Formula & Space group & Case & Method & Remark & Bulk elastic modulus [GPa] \\
\hline
SrY$_2$S$_3$ & Immm & - & PET-OMat-S (machine-learned potential) & - & 75 \\
Co$_2$NiRuAl$_4$ & Pmm2 & - & MACE-MPA-0 (machine-learned potential) & - & 187 \\
MnTiVS$_4$ & Cm & - & PET-OMat-S (machine-learned potential) & - & 39 \\
NbAu$_2$ & Fd-3m & - & PBEsol & - & 191 \\
Mn$_2$Hf$_2$CSi$_2$ & I4/mmm & - & HSE06 & doubtful & 114 \\
TaCo$_4$Si$_5$ & P4/mmm & lattice fixed to that of TaCo$_4$Al$_5$ & r2SCAN & - & 150 \\
MoPd4 & R-3m & - & r2SCAN & - & 202 \\
langasite-type Ca$_3$Al$_3$Si$_2$TaO$_{14}$ & - & - & MACE-MPA-0 (machine-learned potential) & - & 101 \\
Co3Cu5 & P4mm & - & SevenNet-l3i5 (machine-learned potential) & - & 187 \\
InGaAlN$_3$ & P3m1 & - & PET-MAD-S 1.6 (machine-learned potential) & - & 176 \\
Ag$_3$TlGa$_2$S$_6$ & I-4 & lattice fixed to that of Ag$_3$TlGa$_2$Se$_6$ & PBEsol & - & 30 \\
Mg3NiO4 & Cmmm & - & PET-OMat-S (machine-learned potential) & - & 162 \\
FeCo6Ni2 & Immm & - & MACE-MPA-0 (machine-learned potential) & - & 191 \\
Cs$_2$LiBiCl$_6$ & Fm-3m & lattice fixed to that of Cs$_2$LiInCl$_6$ & PBEsol & - & 35 \\
In2BiSbO8 & Immm & - & MACE-MPA-0 (machine-learned potential) & - & 143 \\
RhPdAs & P-62m & - & PET-OMAD-S (machine-learned potential) & - & 185 \\